[r2SCAN on HSE06 geometries] diamond cubic Si in Fd-3m, Al on Si's site next to interstitial Ni, charge 0, spin 1/2, about Cs symmetry, nucleus: Si with 4 Si at 2.36 Å, 5.88 Å from the atom with the most spin, mean of 2 alike: net spin on the atom (in its Voronoi cell) = 0.019 electrons